LAK ΔSCF on r2SCAN geometries gives a Hf atom (bonded to 7 O at 2.16 to 2.30 Å and 1 C at 2.25 Å; bonded to the added C; 3.1 Å into the monoclinic HfO2(010) from the electrode's outer plane) at C on O's site (2.2 Å into the monoclinic HfO2(010) from the electrode's outer plane) in a stack of (010)-oriented monoclinic HfO2 between two (001)-oriented TiN electrodes with O added at an areal density of 3.7 nm⁻² (remark: atoms' shifts narrowly missed their lab check; one small model of the interface; the oxide's binding energies are probably too high) a Hf 4f BE shift vs. HfF4(g) (solid from E_F, gas from E_vac) of -8.44 eV.